We ran r²SCAN on a (110)-oriented Ta2SnO6 surface [C2/m] (7.1 Å film) and found that its electron affinity χ is 2.8 eV.
When a (001)-oriented Y2Te3 surface [Fddd] (12.9 Å film) is calculated with GGA-PBEsol, the electron affinity χ is 4.0 eV.
When a (010)-oriented PbTiO3 surface [C2/m] (5.7 Å film) is calculated with r2SCAN+rVV10, the electron affinity χ is 2.8 eV.
We ran r²SCAN on the (110) surface of Li4UO5 [I4/m] (9.5 Å film) and found that its electron affinity χ is 3.3 eV.
When a (11-20)-oriented RbLi2BiCl6 surface [R-3] (9.9 Å film) is calculated with GGA-PBEsol, the electron affinity χ is 3.7 eV.
We ran HISS on the point defect W(Mo) (site 3 of 3) in a sheet of TaMo3ReS10 (1 in 6) and found that its electron affinity χ is 4.6 eV.
When a (100)-oriented LiCaBi surface [Pnma] (11.5 Å film) is calculated with mBEEF (remark: doubtful: the cell's symmetry or starting geometry may have kept it from a lower structure), the electron affinity χ is 2.9 eV.
When a (010)-oriented Ta3O7F surface [Cmmm] (16.0 Å film) is calculated with r2SCAN+D3(BJ), the electron affinity χ is 3.0 eV.
We ran GGA-PBEsol on a (110)-oriented YMoN3 surface [P2_1/m] (8.9 Å film) and found that its electron affinity χ is 4.1 eV.
We ran GGA-PBEsol on a (11-20)-oriented RbCrSe2 surface [R3m] (7.6 Å film) and found that its electron affinity χ is 3.0 eV.
When an ultrathin sheet of CdSn2O2Br2 [C2/m] (2 layers) is calculated with rVV10, the electron affinity χ is 3.9 eV.
When a (010)-oriented MgPb2SnSe4 surface [C2/m] (8.3 Å film) is calculated with HSE12, the electron affinity χ is 3.1 eV.
When a (010)-oriented CsThS2F surface [P2_1/m] (4.2 Å film) is calculated with v2-sregTM, the electron affinity χ is 2.2 eV.
When the (001) surface of KLiO [Cmce] (9.6 Å film) is calculated with HLE16, the electron affinity χ is 1.6 eV.
We ran HSE06@PBE on a (100)-oriented BZrN2Cl surface [I-4m2] (5.9 Å film) and found that its electron affinity χ is 3.5 eV.
When an ultrathin sheet of CaOCl is calculated with DFT-LDA, the electron affinity χ is 4.8 eV.
We ran HSE on a (110)-oriented RbCl2F surface [P4/mmm] (16.8 Å film) and found that its electron affinity χ is 3.1 eV.
We ran GGA-PBEsol on a (100)-oriented MgZn4Se5 surface [I-4] (18.0 Å film) and found that its electron affinity χ is 4.6 eV.
We ran HSE on the (010) surface of HfSiC2 [Pmc21] (12.4 Å film) and found that its electron affinity χ is 3.0 eV.
We ran DFT-LDA on a (11-20)-oriented CdSnS2 surface [P6_3mc] (6.0 Å film) and found that its electron affinity χ is 3.6 eV.
We ran GGA-PBEsol on a (100)-oriented Li2RaSiS4 surface [I-42m] (6.6 Å film) and found that its electron affinity χ is 3.0 eV.
We ran HSE03+SOC on the (001) surface of BiInSe3 [Pnma] (13.5 Å film) and found that its electron affinity χ is 4.4 eV.
When the point defect Sn(Zr) in a sheet of Hf3Zr2Se10 (1 in 4) is calculated with r2SCAN+D3(BJ)-ATM, the electron affinity χ is 5.5 eV.
When a (100)-oriented HfZrSn2S8 surface [I-4m2] (4.2 Å film) is calculated with GGA-PBEsol, the electron affinity χ is 4.5 eV.